the gas-phase reaction Rh(iPr-amd)(CO)2 + NH3 → Rh(NH2)(CO)2 + HiPr-amd, iPr-amd: N,N'-diisopropylacetamidinato by transition-state theory on PBE0-D3(BJ) (remark: not checked against measurements; the saddle lies below the separated products; the barrier from the reactants' complex may be much higher) -> log10 of the pseudo-first-order rate constant in s⁻¹ at 100 Pa of co-reactant and 300 °C -2.7, log10 of the pseudo-first-order rate constant in s⁻¹ at 100 Pa of co-reactant and 400 °C -0.8
gas-phase reaction RuBr3 + NH3 → RuBr2(NH2) + HBr by transition-state theory on CCSD(T)//PBE0-D3(BJ) (remark: not checked against measurements; the program warned about an electronic state; the products need a change of spin; the barrier from the reactants' complex may be much higher) -> log10 of the pseudo-first-order rate constant in s⁻¹ at 100 Pa of co-reactant and 200 °C -3.1, log10 of the pseudo-first-order rate constant in s⁻¹ at 100 Pa of co-reactant and 300 °C -2.0, log10 of the pseudo-first-order rate constant in s⁻¹ at 100 Pa of co-reactant and 400 °C -1.2